Simulation summary

AlGa2As3(100) slab [Imm2], film thickness 10.2 Å by RPBE -> conduction band minimum below the vacuum level 4.09 eV
CuAl4 [Immm], (110) surface, 9.0 Å film by DFT-LDA -> vacuum work function 4.07 eV
MoTi2N3 [Immm] by r2SCAN meta-GGA -> density of electronic states g(E) within roughly 0.4 eV on either side of the Fermi level 0.420 states/eV per atom
SnSi3CGe3 [Pm] by GGA-PBEsol -> cell length a 6.588 Å, lattice parameter b 3.752 Å, c 6.718 Å, β (conventional cell) 109.0 degrees
HfZrC2 [R-3m] by GGA-PBEsol -> mean atomic volume 12.5 Å³ per atom
Al3PAs2(100) slab [I-4m2], film thickness 6.0 Å by revPBE -> conduction band minimum below the vacuum level 4.93 eV
ordered Sn0.25Ge0.75S1.75Se0.25 [P3m1] by PET-OMAD-S+D3(BJ) (machine-learned potential) -> elastic tensor component C44 14.33 GPa, ω_max(Γ) of the simulation cell 393.2 cm^-1, formation energy referenced to the P3m1 phases of Sn4S7Se and Ge4S7Se 19.08 meV per atom
Hg3Pd7Ba2O14 [C2/m], neutral interstitial mercury (Hg(i)), calculated in a cell of 26 atoms by GGA-PBE -> maximum host-atom displacement Δr_max 0.192 Å
ordered Mg0.5Zn0.5Se(10-10) slab [R-3m], film thickness 4.4 Å by GGA-PBEsol -> surface energy γ 0.44 J m-2
rocksalt hafnium(III) nitride(001) slab, film thickness 4.5 Å by RPBE (remark: doubtful: it includes the strain energy of another functional's geometry) -> surface energy γ 1.40 J m-2
W3GeSi5 [Fmm2], neutral silicon monovacancy (V(Si)) (next to 1 Ge, 4 Si and 5 W), 27-atom supercell, elemental reference states by GGA-PBEsol -> E_form 2.71 eV
In3AlSc2N6 [Cm] by PET-MAD-S 1.6+D3(BJ) (machine-learned potential) -> mean atomic volume 14.2 Å³ per atom